Compound  Symmetry  Method  Result
MnAu3Zn2  P4/mmm, #123  DFT (r2SCAN)  abs(m_spin) on Mn (SOC) 4.17 Bohr magnetons; total m_s (with SOC) 4.24 μB per formula unit
Pu3PtIn3Ge2  P-62m  DFT (r2SCAN)  abs(m_spin) on Pu (SOC) 4.90 Bohr magnetons; total m_s (with SOC) 16.47 μB per formula unit
K2NpCl6  C2/m, #12  r²SCAN+U  abs(m_spin) on Np (SOC) 2.73 Bohr magnetons; total m_s (with SOC) 2.87 μB per formula unit
Hf6FeZn2  P-62m, #189  DFT (r2SCAN)  abs(m_spin) on Fe (SOC) 1.42 Bohr magnetons
NbCoAuZn  P4mm  DFT (r2SCAN)  abs(m_spin) on Co (SOC) 1.53 Bohr magnetons
NpIn3  Pm-3m, #221  DFT (r2SCAN)  abs(m_spin) on Np (SOC) 3.66 Bohr magnetons
SrCoNpO5  C2/c  r²SCAN+U  abs(m_spin) on Co (SOC) 2.45 Bohr magnetons; abs(m_spin) on Np (SOC) 1.01 Bohr magnetons; total m_s (with SOC) 3.94 μB per formula unit
Pu2Sc2CBi2  I4/mmm, #139  DFT (r2SCAN)  abs(m_spin) on Pu (SOC) 4.54 Bohr magnetons; abs(m_spin) on Sc (SOC) 0.18 Bohr magnetons; abs(m_spin) on C (SOC) 0.19 Bohr magnetons; total m_s (with SOC) 11.65 μB per formula unit
RhPt2  P-3m1  DFT (r2SCAN)  abs(m_spin) on Rh (SOC) 0.88 Bohr magnetons; abs(m_spin) on Pt (SOC) 0.20 Bohr magnetons
La2Co2SnSi  P4mm, #99  DFT (r2SCAN)  abs(m_spin) on Co (SOC) 1.46 Bohr magnetons; total m_s (with SOC) 2.82 μB per formula unit
Ce2NpHfN4  P2/m, #10  DFT (r2SCAN)  abs(m_spin) on Np (SOC) 2.41 Bohr magnetons
YZrPb  P4/nmm, #129  DFT (r2SCAN)  abs(m_spin) on Zr (SOC) 0.25 Bohr magnetons
A-site-ordered perovskite YbCu3Mn4O12  -  r²SCAN+U  abs(m_spin) on Yb (SOC) 0.69 Bohr magnetons; abs(m_spin) on Cu (SOC) 0.64 Bohr magnetons; abs(m_spin) on Mn (SOC) 2.83 Bohr magnetons; total m_s (with SOC) 9.10 μB per formula unit
Cs2SrEuSb2  P-4m2  r²SCAN+rVV10  abs(m_spin) on Eu (SOC) 6.92 Bohr magnetons
MnPtSnO6  P42nm  r²SCAN+U  abs(m_spin) on Mn (SOC) 2.63 Bohr magnetons
WCrRhIr  Pmmm  DFT (r2SCAN)  abs(m_spin) on Cr (SOC) 2.03 Bohr magnetons